crystal  symmetry  case  theory  result
TaNi5  F-43m, No. 216  +2.4% uniaxial strain along [111], other dimensions held  HSEsol  electronic density of states near the Fermi level (within about 0.2 eV) 0.441 states/eV per atom; strain energy per atom 7.135 meV/atom; longitudinal stress in uniaxial tension (+) or compression (−) 8.842 GPa
BaPtZnIn  R3m, No. 160  -0.75% uniaxial strain along [0001]  DFT-PBEsol  electronic density of states near the Fermi level (within about 0.2 eV) 0.505 states/eV per atom; Fermi velocity averaged over the Fermi surface 4.785 10⁵ m/s; strain energy per atom 0.301 meV/atom; longitudinal stress in uniaxial tension (+) or compression (−) -0.383 GPa